Simulation summary

Calculations on BeCdO2 (space group I-42d) (at 12 GPa) with HSE06 yield a theoretical band gap of 3.1 eV.